Computed values

## monoclinic hafnium oxide, substitutional Ru on the Hf site (RuHf), charge +1, spin 3/2, about C1 symmetry, nucleus: O with 1 Ru at 1.87 Å and 2 Hf at 2.13 to 2.20 Å, 1.87 Å from the atom with the most spin
PBEsol on HSE06 geometries results
isotropic hyperfine parameter a for ¹⁷O: -3.15 MHz
electron–nuclear dipolar coupling constant T for ¹⁷O (A∥ = A_iso + 2T): 6.39 MHz
¹⁷O C_Q: -3.99 MHz
∫(ρ↑ − ρ↓) dV over the atom's Voronoi cell: 0.235 electrons

## α-alumina, interstitial Al (Al(i)), charge 0, spin 1/2, about C3 symmetry, nucleus: O with 4 Al at 1.81 to 2.02 Å, 1.81 Å from the atom with the most spin, mean of 3 alike
PBEsol on HSE06 geometries results
remark: the state is in doubt
isotropic hyperfine parameter a for ¹⁷O: -81.0 MHz
electron–nuclear dipolar coupling constant T for ¹⁷O (A∥ = A_iso + 2T): -7.61 MHz
∫(ρ↑ − ρ↓) dV over the atom's Voronoi cell: 0.060 electrons